First-principles data

With HSE, we obtain for Ba8PtHf7O24 [P-3m1, No. 164] a calculated electronic band gap of 4.43 eV.

Calculations on BeIn2SnAs2P2 [Fmm2] with HSE yield a calculated electronic band gap of 1.19 eV.

With HSE, we obtain for Cu3VSe4 [P-43m, No. 215] a calculated electronic band gap of 1.73 eV.

With G0W0 with spin-orbit coupling, we obtain for NaInCl2 [Cm] a calculated electronic band gap of 4.03 eV.

With r2SCAN+rVV10, we obtain for PdSiSe [Pca21] a calculated electronic band gap of 0.28 eV.

With DD-RSH-CAM with spin-orbit coupling, we obtain for Nb(BO3)(TeO3) [P3, No. 143] a calculated electronic band gap of 5.00 eV.

Calculations on CaDy14SnS24 [R3, No. 146] with r²SCAN (remark: 4f levels left out) yield a calculated electronic band gap of 0.68 eV.

Calculations on AgCuZn2Au2Si2Te8 [P-4, No. 81] with HSE yield a calculated electronic band gap of 1.05 eV.

Calculations on BaSi2 [I41/amd] with r²SCAN yield a calculated electronic band gap of 0.00 eV. When BaSi2 (orthorhombic BaSi2 type, Pnma) is measured, the band gap is 1.3 eV (300 K, indirect).

Calculations on LiLuZnP2 [P3m1, No. 156] with HSE yield a calculated electronic band gap of 1.14 eV.

Calculations on Pt2VO6 [C2/m, No. 12] with r2SCAN+U yield a calculated electronic band gap of 0.72 eV.

With r2SCAN+rVV10, we obtain for Tl2ReTcS4 [P1, No. 1] a calculated electronic band gap of 1.01 eV.

With PBE0, we obtain for Cu3Fe4AuO8 [R-3m] a calculated electronic band gap of 2.08 eV.